| Crystal | Symmetry | Case | Functional | Remark | Result | expt. |
|---|---|---|---|---|---|---|
| Fe6CoNi | #38 | -0.5% biaxial strain in the (001) plane | PBEsol | - | unit-cell edge length a 2.796 angstrom; lattice parameter b 7.875 angstrom; length of lattice vector c 7.945 angstrom; density 8.596 g/cm^3; average nearest-neighbor distance 2.407 angstrom; minimum first-shell coordination distance d_min of Ni 2.416 angstrom | - |
| Au | Fm-3m | - | PBE+D3(BJ) | - | DOS within ~0.2 eV of EF 0.283 states/eV per atom; average vF 13.46 10⁵ m/s | - |
| V3Ni3Sb4 | #82 | - | PBE | - | unit-cell edge length a 8.844 angstrom; length of lattice vector c 8.862 angstrom | - |
| Bi2PbHfO6 | #25 | - | PBE | - | calculated band gap 0.8 eV | - |
| HfGeSi2O8 | #5 | - | PBEsol | - | density 3.493 g/cm^3; average nearest-neighbor distance 1.662 angstrom; unit-cell edge length a 7.488 angstrom; lattice parameter b 7.462 angstrom; length of lattice vector c 7.408 angstrom; β (conventional cell) 90.87 degrees | - |
| Ga4P2AsSb | #82 | -0.8% biaxial strain in the (110) plane | GFN1-xTB (tight binding) | - | volume 24 Å^3/atom | - |
| MoSeTe | - | sheet | HSE06@PBE | - | calculated direct band gap 1.885 eV | - |
| SrTiO3 | #99 | +0.8% biaxial strain in the (001) plane | PBEsol | doubtful | hole eff. mass (directional harmonic avg.) 1.169 mₑ | - |
| TlPbCl2Br | #51 | - | WC | doubtful: it includes the strain energy of another functional's geometry | ΔEf -1.0 eV/atom | - |
| ordered Ga0.125Al0.875N | #156 | - | LAK | - | me* 0.36 mₑ | - |
| Al6P5N | P31m | +1.2% biaxial strain in the (0001) plane | GFN1-xTB (tight binding) | - | elastic strain energy 2.778 meV/atom; average of the two in-plane principal stresses (tension taken as positive) 1.813 GPa | - |
| Si2CGe | #122 | - | PBEsol | - | me* 0.23 mₑ | - |
| ScCu2InO4 | #12 | -3% biaxial strain in the (010) plane | LDA | doubtful | hole eff. mass (directional harmonic avg.) 1.777 mₑ | - |
| monoclinic WO3 | #14 | +1.6% uniaxial strain along [001] | PBE | doubtful: the cells may differ in a second way, such as a distortion that only some of them made, so their differences needn't come from the stated change | average transverse strain -0.631 % | - |
| PbBr2 | #156 | - | r2SCAN | - | calculated band gap 2.9 eV | PbBr2 (Pnma): band gap 4.23 eV (from exciton spectrum) |
| ordered Mg0.5Zn0.5Te | #115 | +3% biaxial strain in the (001) plane | PBEsol | - | calculated band gap 1.3 eV | - |
| ZnSnO2 | #129 | - | rev-vdW-DF2 | doubtful | volume 15 Å^3/atom | - |
| MnO | #166 | -0.5% biaxial strain in the (0001) plane | PBEsol | - | unit-cell edge length a 3.130 angstrom; length of lattice vector c 7.327 angstrom; density 5.685 g/cm^3; average nearest-neighbor distance 2.181 angstrom; minimum first-shell coordination distance d_min of O 2.181 angstrom; longest O–X distance (X = first-shell neighbor) 2.181 angstrom | unstrained MnO (NaCl type, rhombohedrally distorted, R-3m): a = 4.45 Å; unstrained MnO (manganosite, periclase group, Fm-3m): density 5.365 g/cm³ |
| TaVN2 | #187 | at 3 GPa | r2SCAN | - | volume 10 Å^3/atom | - |
| Si5C3 | #8 | -1.6% biaxial strain in the (001) plane | PET-OMat-S (machine-learned potential) | - | elastic strain energy 6.037 meV/atom; average of the two in-plane principal stresses (tension taken as positive) -4.684 GPa | - |
| NiF2 | #136 | on the lattice of VF2 | r2SCAN | - | net magnetic moment μ 0.7 μB per atom | - |
| Sb4TeSe | P-3m1 | - | SevenNet-0 (machine-learned potential) | - | lowest optical phonon frequency at Γ (imaginary shown as negative) 16.65 1/cm | - |
| Fe3IrNi2B6 | #38 | - | PBE | - | ΔEf -0.3 eV/atom | - |
| ZrTaC2 | #25 | -0.5% biaxial strain in the (010) plane | MACE-MPA-0 (machine-learned potential) | - | volume 12 Å^3/atom | - |
| NbCo6Ge4Si2 | P-6m2 | - | AM05 | - | volume 12 Å^3/atom | - |
| Mn6IrNiN2 | #123 | - | PBEsol | - | ΔEf -0.2 eV/atom | - |
| AuAlSn2 | #164 | - | PET-MAD-S 1.6 (machine-learned potential) | - | ΔEf 0.0 eV/atom | - |
| In4PAs3 | Cm | - | rSCAN | - | ΔEf -0.4 eV/atom | - |
| Sc2AlN3 | #123 | - | PBEsol | doubtful: the gap is so narrow that the bands may be crossed or inverted | calculated band gap 0.0 eV | - |
| InAlAsBi | R3m | - | SevenNet-l3i5 (machine-learned potential) | - | volume 32 Å^3/atom | - |
| Na2LiS3 | #38 | -2% biaxial strain in the (001) plane | RPBE | - | calculated direct band gap 1.655 eV | - |
| Lu2TaNbO8 | #3 | -2.25% uniaxial strain along [100] | PBE | - | hole eff. mass (directional harmonic avg.) 1.743 mₑ; elastic strain energy 1.929 meV/atom; σ_uniaxial (tensile > 0) -2.067 GPa | - |